The reaction [C2H5O]* + MoCl5 → Cl* + [C2H5O]MoCl4 at a full inhibitor layer of ethanol (bound by EtOH + OH* → C2H5O* + H2O; 5.6 per nm²) on Cu native-oxide surrogate, Cu2O(100) with 5.6 bridging OH per square nanometer (at a gas pressure of 10 Pa, in a 1.43 nm² simulation cell) was studied in transition-state theory on rev-vdW-DF2//r2SCAN+rVV10 (remark: not checked against measurements; from a constrained structure, not a true saddle; the adsorbed precursor is ionized, so this holds only at about one per cell; with estimated vibrations), where its Arrhenius activation energy of the reaction from the adsorbed state (400 °C) equals 1.06 eV and its log10 of the rate constant of the reaction from the adsorbed state in s⁻¹ (400 °C) equals 5.2.
Within r2SCAN, O interstitial in amorphous In-Ga-Zn-O (In:Ga:Zn = 2:3:1) (at a site where it rests at charge 0 as a peroxide ion, with O bonded to Ga at 2.11 Å, In at 2.20 Å, In at 2.54 Å, and O bonded to Ga at 2.16 Å, In at 2.17 Å, In at 2.48 Å, Fermi level at the conduction band minimum, against ½O2) (remark: a learned potential made the glass; not checked against measurements, and a related check on crystals missed; one site in one model; includes a lasting rearrangement of the glass) is found to have a formation energy (charge -2) of -1.36 eV.
The reaction RuCp2 → C10H9Ru* + H* (by C-H scission; RuCp2 = bis(cyclopentadienyl)ruthenium) at a full inhibitor layer of aniline (bound by aniline → C6H6N* + ½ H2; 1.9 per nm²) on clean (0001) facet of Ru (cell footprint 1.57 nm²) was studied in r2SCAN+rVV10 (remark: not checked against measurements), where its transition-state energy (relative to the separated reactants) equals -0.51 eV, its activation barrier (from the adsorbed state) equals 0.42 eV, its shift of the transition-state energy by the inhibitor (inhibited less uninhibited surface, each at its best site) equals 1.57 eV and its reaction energy (from the separated reactants to the adsorbed products) equals -1.33 eV.
Within rev-vdW-DF2, cleavage of fluorine from surface-bound TaF2, with TaF and F both staying adsorbed, on Al3Ta(110) terminated by aluminum (remark: this method puts whole depositions too far uphill) is found to have a reaction energy (each species adsorbed separately) of 0.22 eV.
the reaction CH3NH2* → CH2NH2* + H* on Mo(111) was studied in r2SCAN+rVV10//rev-vdW-DF2 (remark: the same calculation in rev-vdW-DF2 missed its lab check), where its activation barrier from the adsorbed reactant equals 0.80 eV and its energy of the transition state relative to the gas-phase reactant equals -0.58 eV.
Within HSE06 on r2SCAN geometries, an In atom (neighbours O at 2.08, 2.11, 2.21, 2.25, 2.42 and 2.46 Å; nearest metal Ga at 3.18 Å; 5.35 Å from the defect) at an O vacancy (charge +1; the missing O was bonded to 2 In, 1 Ga and 1 Zn; nearest metals Zn at 1.8 Å, In at 2.0 Å, Ga at 2.1 Å, In at 3.1 Å and Ga at 3.6 Å) in a-InGaZnO4 obtained at a quenching rate of 3 K ps⁻¹ (remark: not checked against measurements; a learned potential made the glass; it may ionize in a larger cell; this method's Ga and In couplings were 30 to 70% too small in two measured radicals; the isotropic part lacks core polarization; this form is never the stable one in HSE06) is found to have an isotropic ¹¹⁵In hyperfine coupling of 94.0 MHz, a principal ¹¹⁵In hyperfine value (smallest in size) of 92.0 MHz, a principal ¹¹⁵In hyperfine value (middle in size) of 93.0 MHz and a principal ¹¹⁵In hyperfine value (largest in size) of 98.0 MHz.
Tricarbonyl(trimethylenemethane)ruthenium adsorbed on a full inhibitor layer of (dimethylamino)trimethylsilane (bound by SiMe3(NMe2) + H* → SiC3H9* + C2H7N; 2.5 per nm²) on a-HfO2 (6.7 OH/nm²) (cell footprint 1.19 nm²) was studied in r2SCAN+rVV10 (remark: not checked against measurements; one patch of a glass that a learned potential made), where its molecular adsorption energy (negative if bound) equals -0.72 eV.
the gas-phase reaction AlMe2Cl + H2O → AlMeCl(OH) + CH4 was studied in ωB97M-V//PBE0-D3(BJ) (remark: not checked against measurements; the reactants first form a complex; the barrier from the reactants' complex may be much higher), where its activation enthalpy at 298 K (one step, from separated reactants) equals -12.4 kJ/mol, its Gibbs energy of activation at 298 K and 1 bar (one step, from separated reactants) equals 34 kJ/mol, its Gibbs energy of activation at 500 K and 1 bar (one step, from separated reactants) equals 65 kJ/mol and its Gibbs energy of activation at 700 K and 1 bar (one step, from separated reactants) equals 95 kJ/mol.